Simulation summary

r2SCAN gives NdPtSn (space group Pnma) a heat of formation of -1.14 eV/atom.

r2SCAN predicts that Ta4N5 (space group I4/m) has a heat of formation of -1.27 eV/atom.

r2SCAN gives Hf2InB2 (space group P-6m2) a heat of formation of -0.78 eV/atom.

r2SCAN predicts that scheelite-type AgTcO4 (space group I41/a) has a heat of formation of -1.23 eV/atom.

r2SCAN+rVV10 gives K2Au2ZrTe4 (space group P42/mcm) a heat of formation of -0.83 eV/atom.

r2SCAN gives BaAl3 (space group I41/amd) a heat of formation of -0.25 eV/atom.

r2SCAN+U predicts that Ba2CoMnO6 (space group C2/m) has a heat of formation of -2.25 eV/atom.

r2SCAN+rVV10 gives Cs2SrF4 (space group I4/mmm) a heat of formation of -3.48 eV/atom.

r2SCAN+U predicts that Ba4Bi2Co4O13 (space group P1) has a heat of formation of -1.89 eV/atom.

r2SCAN+D4 predicts that TiOF (space group P21/c) (no spin) has a heat of formation of -3.40 eV/atom.

PBE predicts that CsIrSn4 (space group I4/mcm) has a heat of formation of -0.24 eV/atom.

r2SCAN gives Hg2(SO3)(SO4) (space group Pm) a heat of formation of -1.01 eV/atom.

r2SCAN+rVV10 gives La2P (space group Fm-3m) a heat of formation of -1.09 eV/atom.

r2SCAN predicts that Y2PaPO4 (space group R-3m) has a heat of formation of -3.46 eV/atom.

r2SCAN+rVV10 predicts that Ba3PtO (space group Cmcm) has a heat of formation of -1.40 eV/atom.

r2SCAN gives Y5Pd2Tl (space group Cmcm) a heat of formation of -0.55 eV/atom.

HSE06+D3 gives PbCuOBr (space group P4/nmm) a heat of formation of -0.70 eV/atom.

r2SCAN+rVV10 gives Sc2CBr2 (space group P3m1) a heat of formation of -1.45 eV/atom.

r2SCAN predicts that Pt2Tl2Ga (space group P-3m1) has a heat of formation of -0.23 eV/atom.

HSE06+D3 gives Bi2CdO4 (space group R-3m) a heat of formation of -0.98 eV/atom.

r2SCAN gives LaCu4Al (space group Cmmm) a heat of formation of -0.28 eV/atom.

r2SCAN+rVV10 gives Ra2ZnBi2 (space group Ibam) a heat of formation of -0.84 eV/atom.

r2SCAN gives umangite (Cu3Se2) a heat of formation of -0.19 eV/atom. In the lab, Cu3Se2 (P-421m) shows a formation enthalpy of -96.8 kJ/mol, or -0.201 eV/atom (298.15 K, mean of direct synthesis calorimetry and electrochemical cell results).

r2SCAN predicts that Cu3CdZnIn (space group Pmma) has a heat of formation of -0.06 eV/atom.